DFT results

Within r2SCAN ΔSCF on HSE06 geometries, a Si atom (bonded to 4 N at 1.73 to 1.74 Å; 5.5 Å into the amorphous Si3N4 from the interface) in a stack of Si(111)–Si3N4 interface (remark: atoms' shifts narrowly missed their lab check; one small model of the interface; the frozen core made Si's shifts 12% too large in test molecules; includes this model's interface dipole) is found to have a Si 2p XPS peak shift towards higher binding energy from the average position inside the elemental silicon of 2.61 eV. A Si dangling bond (backed by three Si, a centre of the Pb family) with N in place of the Si near the interface of SiO2 on fully strained Si0.75Ge0.25(110) (a_∥ = a_Si) (depth in Si0.75Ge0.25 = 0.8 Å, relative to interface 2) was studied in HSE06 (remark: one site in one model; one charge is only metastable; this method missed its lab check), where its defect transition level (0/-2) above E_V of Si0.75Ge0.25 equals 1.85 eV. substitutional Mo on Ti sites at the (011) twin boundary in C54 TiSi2 (0.88 solute atoms per nm², axes named a < b < c) was studied in RPBE (remark: not checked against measurements; the solute's site lies off the boundary plane), where its segregation energy from the same sort of site in bulk TiSi2 (negative if bound) at the most stable site equals 0.06 eV. Within RPBE//rev-vdW-DF2, the reaction Co(acac)* + H* → Co* + Hacac* on Al/Co-terminated CoAl(110) (Hacac: acetylacetone (enol), acac: acetylacetonate) (remark: the program warned about an electronic state; may include the slab's own magnetism; only an estimate, as no saddle converged) is found to have an energy barrier measured from the isolated adsorbed reactants of 1.61 eV.